## SrTiO3 in its perovskite form, epitaxial (110) film, in-plane biaxial strain of -1%, monoclinic Cm, pseudocubic a ≤ b
DFT (PBEsol) results
remark: not checked against measurements; functionals disagree on whether it's polar; its symmetry isn't settled; omits the quantum motion that keeps real SrTiO3 non-polar
mean Ti polar displacement ⟨u_a⟩: 0.039 Å
average b-axis polar displacement of titanium atoms: 0.032 Å
avg. Ti polar shift ∥ c: 0.000 Å

## anatase TiO2 with 1 Ti replaced by Hf in a supercell of 8 formula units, (101) film at +2% biaxial strain, space group P1, the ideal anatase cell's axes
DFT (PBEsol) results
remark: not checked against measurements; includes local shifts around the defects
mean Ti polar displacement ⟨u_a⟩: 0.004 Å
average b-axis polar displacement of titanium atoms: 0.012 Å
avg. Ti polar shift ∥ c: 0.002 Å

## rutile-structured TiO2 with 2 gallium substituted for titanium and 1 missing oxygen atom per 8 formula units, lowest-energy arrangement considered, (101) film with in-plane lattice parameters fixed to those of IrO2, SG P1, axes as in ideal rutile
r²SCAN+rVV10 results
remark: not checked against measurements; for one orientation of the dopants; undoped rutile TiO2 comes out much too soft; includes local shifts around the defects
mean Ti polar displacement ⟨u_a⟩: 0.050 Å
average b-axis polar displacement of titanium atoms: 0.060 Å
avg. Ti polar shift ∥ c: 0.066 Å
polarization P from ionic displacements and formal charges: 11.1 μC/cm²

## rutile TiO2 with 2 Ca for Ti and 2 O vacancies in 8 formula units, lowest arrangement found, stress-free, space group Amm2, the ideal rutile cell's axes a ≤ b
DFT (PBEsol) results
remark: not checked against measurements; the rutile cell is probably only metastable; the rutile cell is partly reconstructed; its symmetry isn't settled; undoped rutile TiO2 comes out much too soft; includes local shifts around the defects
mean Ti polar displacement ⟨u_a⟩: 0.002 Å
average b-axis polar displacement of titanium atoms: 0.002 Å
avg. Ti polar shift ∥ c: 0.000 Å
polarization P from ionic displacements and formal charges: 6.5 μC/cm²

## Nd-doped anatase TiO2 with 1 Nd on the Ti sublattice and 1 H at interstitial sites per 8 f.u., energetically preferred among sampled configurations, mechanically free, P1 structure, axes a ≤ b of the anatase parent cell
DFT (LDA) results
remark: not checked against measurements; includes local shifts around the defects
mean Ti polar displacement ⟨u_a⟩: 0.036 Å
average b-axis polar displacement of titanium atoms: 0.031 Å
avg. Ti polar shift ∥ c: 0.056 Å

## a (100) superlattice of rutile TiO2 and HfO2, 3 and 1 cation planes in turn, stress-free, space group P2, the ideal rutile cell's axes
DFT (PBEsol) results
remark: not checked against measurements; undoped rutile TiO2 comes out much too soft
mean Ti polar displacement ⟨u_a⟩: 0.000 Å
average b-axis polar displacement of titanium atoms: 0.000 Å
avg. Ti polar shift ∥ c: 0.149 Å

## Pb-doped anatase TiO2 with 1 Pb substituting for Ti and 1 oxygen vacancy per 8 formula units, lowest-energy configuration found, zero stress, space group Cm, ideal anatase axes with a ≤ b
r²SCAN+rVV10 results
remark: not checked against measurements; the anatase cell is partly reconstructed; an anion lies between two sites, so this means little; includes local shifts around the defects
mean Ti polar displacement ⟨u_a⟩: 0.000 Å
average b-axis polar displacement of titanium atoms: 0.139 Å
avg. Ti polar shift ∥ c: 0.144 Å

## (Al, Ta) co-doped rutile TiO2 with 1 Al and 1 Ta on Ti sites in 8 formula units, epitaxial (001) film at a biaxial strain of 0%, most stable of the arrangements tested, Cm phase, in the ideal rutile frame with a ≤ b
DFT (LDA) results
remark: not checked against measurements; undoped rutile TiO2 comes out much too soft; includes local shifts around the defects
mean Ti polar displacement ⟨u_a⟩: 0.017 Å
average b-axis polar displacement of titanium atoms: 0.017 Å
avg. Ti polar shift ∥ c: 0.033 Å

## perovskite SrTiO3 with 1 V_Ti + 2 V_O per 4 f.u., minimum-energy configuration among those sampled, fully optimized, P1 symmetry, a ≤ b ≤ c in pseudocubic notation
DFT (PBEsol) results
remark: not checked against measurements; functionals disagree on whether it's polar; omits the quantum motion that keeps real SrTiO3 non-polar; includes local shifts around the defects
mean Ti polar displacement ⟨u_a⟩: 0.124 Å
average b-axis polar displacement of titanium atoms: 0.047 Å
avg. Ti polar shift ∥ c: 0.039 Å

## rutile TiO2 with 1 Er for Ti and 1 Ta for Ti in 8 formula units, lowest arrangement found, stress-free, space group Cm, the ideal rutile cell's axes a ≤ b
DFT (LDA) results
remark: not checked against measurements; undoped rutile TiO2 comes out much too soft; includes local shifts around the defects
mean Ti polar displacement ⟨u_a⟩: 0.027 Å
average b-axis polar displacement of titanium atoms: 0.027 Å
avg. Ti polar shift ∥ c: 0.001 Å

## Y-doped anatase TiO2 with 2 Y substituting for Ti and 1 oxygen vacancy per 8 formula units, energetically preferred among sampled configurations, mechanically free, P1 structure, axes a ≤ b of the anatase parent cell
r²SCAN+rVV10 results
remark: not checked against measurements; the anatase cell is probably only metastable; the anatase cell is partly reconstructed; an anion lies between two sites, so this means little; includes local shifts around the defects
mean Ti polar displacement ⟨u_a⟩: 0.047 Å
average b-axis polar displacement of titanium atoms: 0.003 Å
avg. Ti polar shift ∥ c: 0.054 Å
polarization P from ionic displacements and formal charges: 12.3 μC/cm²

## perovskite SrTiO3:Ca (4 Ca_Sr per 8 f.u.), one quasi-random cell, (001) film clamped to the lattice of SrRuO3, space group Pm, pseudocubic axes a ≤ b
DFT (PBEsol) results
remark: not checked against measurements; the perovskite cell's tilts and polarity may come from its cation order; for one orientation of the dopants; omits the quantum motion that keeps real SrTiO3 non-polar; includes local shifts around the defects
mean Ti polar displacement ⟨u_a⟩: 0.156 Å
average b-axis polar displacement of titanium atoms: 0.082 Å
avg. Ti polar shift ∥ c: 0.000 Å

## perovskite SrTiO3 with 6 Zr for Ti in 8 formula units, one quasi-random cell, stress-free, space group P21, pseudocubic axes a ≤ b ≤ c
r²SCAN+rVV10 results
remark: not checked against measurements; omits the quantum motion that keeps real SrTiO3 non-polar; includes local shifts around the defects
mean Ti polar displacement ⟨u_a⟩: 0.000 Å
average b-axis polar displacement of titanium atoms: 0.000 Å
avg. Ti polar shift ∥ c: 0.138 Å

## rutile-structured TiO2 with 2 aluminum substituted for titanium and 1 missing oxygen atom per 16 formula units, lowest-energy configuration found, (110) film epitaxially strained to MoO2, space group P1, axes of the ideal rutile cell with a ≤ b
DFT (PBEsol) results
remark: not checked against measurements; the rutile cell can't hold a distortion that may lower it; functionals disagree on whether it's polar; for one orientation of the dopants; undoped rutile TiO2 comes out much too soft; includes local shifts around the defects
mean Ti polar displacement ⟨u_a⟩: 0.033 Å
average b-axis polar displacement of titanium atoms: 0.038 Å
avg. Ti polar shift ∥ c: 0.018 Å

## (Sr, F) co-doped rutile TiO2 with 1 Sr replacing Ti and 2 F replacing O in 8 formula units, lowest-energy configuration found, zero stress, space group Imm2, ideal rutile axes a ≤ b
r²SCAN+rVV10 results
remark: not checked against measurements; undoped rutile TiO2 comes out much too soft; includes local shifts around the defects
mean Ti polar displacement ⟨u_a⟩: 0.011 Å
average b-axis polar displacement of titanium atoms: 0.011 Å
avg. Ti polar shift ∥ c: 0.000 Å
polarization P from ionic displacements and formal charges: 4.9 μC/cm²

## anatase TiO2 with 1 Ba for Ti and 2 Ta for Ti in 8 formula units, lowest arrangement found, stress-free, space group P2, the ideal anatase cell's axes a ≤ b
DFT (LDA) results
remark: not checked against measurements; includes local shifts around the defects
mean Ti polar displacement ⟨u_a⟩: 0.018 Å
average b-axis polar displacement of titanium atoms: 0.018 Å
avg. Ti polar shift ∥ c: 0.000 Å
polarization P from ionic displacements and formal charges: 6.1 μC/cm²

## anatase-phase TiO2 in which 2 Y and 1 W replace Ti atoms in a cell of 8 formula units, energetically preferred among sampled configurations, mechanically free, P1 structure, axes a ≤ b of the anatase parent cell
DFT (PBEsol) results
remark: not checked against measurements; the anatase cell is partly reconstructed; includes local shifts around the defects
mean Ti polar displacement ⟨u_a⟩: 0.003 Å
average b-axis polar displacement of titanium atoms: 0.117 Å
avg. Ti polar shift ∥ c: 0.010 Å

## rutile cell of 8 TiO2 formula units in which cerium replaces 3 of the titanium atoms, stress-free C2 structure, single quasirandom configuration, undistorted rutile axes chosen so that a ≤ b
DFT (PBEsol) results
remark: not checked against measurements; undoped rutile TiO2 comes out much too soft; includes local shifts around the defects
mean Ti polar displacement ⟨u_a⟩: 0.176 Å
average b-axis polar displacement of titanium atoms: 0.176 Å
avg. Ti polar shift ∥ c: 0.000 Å

## perovskite SrTiO3 with 1 La for Sr and 1 Al for Ti in 4 formula units, lowest arrangement found, (001) film clamped to the lattice of LaNiO3, space group P2, pseudocubic axes a ≤ b
r²SCAN+rVV10 results
remark: not checked against measurements; for one orientation of the dopants; omits the quantum motion that keeps real SrTiO3 non-polar; includes local shifts around the defects
mean Ti polar displacement ⟨u_a⟩: 0.000 Å
average b-axis polar displacement of titanium atoms: 0.000 Å
avg. Ti polar shift ∥ c: 0.009 Å
polarization P from ionic displacements and formal charges: 0.1 μC/cm²

## rutile TiO2 with 2 Al for Ti and 1 O vacancy in 8 formula units, lowest arrangement found, (110) film strained 50% of the way to the lattice of MoO2, space group Cm, the ideal rutile cell's axes a ≤ b
r²SCAN+rVV10 results
remark: not checked against measurements; undoped rutile TiO2 comes out much too soft; includes local shifts around the defects
mean Ti polar displacement ⟨u_a⟩: 0.026 Å
average b-axis polar displacement of titanium atoms: 0.026 Å
avg. Ti polar shift ∥ c: 0.035 Å

## rutile TiO2 with 2 Al for Ti and 1 O vacancy in 16 formula units, lowest arrangement found, (101) film at -2% biaxial strain, space group P1, the ideal rutile cell's axes
DFT (PBEsol) results
remark: not checked against measurements; the rutile cell can't hold a distortion that may lower it; for one orientation of the dopants; undoped rutile TiO2 comes out much too soft; includes local shifts around the defects
mean Ti polar displacement ⟨u_a⟩: 0.031 Å
average b-axis polar displacement of titanium atoms: 0.032 Å
avg. Ti polar shift ∥ c: 0.009 Å

## rutile cell of 8 TiO2 formula units with 1 Ti replaced with Ga and 1 H inserted interstitially, most stable ordering identified (P1), optimized at zero stress, undistorted rutile axes labeled so that a ≤ b
DFT (PBEsol) results
remark: not checked against measurements; undoped rutile TiO2 comes out much too soft; includes local shifts around the defects
mean Ti polar displacement ⟨u_a⟩: 0.042 Å
average b-axis polar displacement of titanium atoms: 0.018 Å
avg. Ti polar shift ∥ c: 0.060 Å

## Ba-doped anatase TiO2 with 1 Ba on the Ti sublattice and 2 H at interstitial sites per 8 f.u., energetically preferred among sampled configurations, mechanically free, P1 structure, axes a ≤ b of the anatase parent cell
DFT (LDA) results
remark: not checked against measurements; includes local shifts around the defects
mean Ti polar displacement ⟨u_a⟩: 0.004 Å
average b-axis polar displacement of titanium atoms: 0.029 Å
avg. Ti polar shift ∥ c: 0.027 Å
polarization P from ionic displacements and formal charges: 9.1 μC/cm²

## perovskite CaTiO3:Zr (1 Zr_Ti per 8 f.u.), stress-free, space group P1, pseudocubic axes a ≤ b ≤ c
DFT (LDA) results
remark: not checked against measurements; includes local shifts around the defects
mean Ti polar displacement ⟨u_a⟩: 0.001 Å
average b-axis polar displacement of titanium atoms: 0.022 Å
avg. Ti polar shift ∥ c: 0.031 Å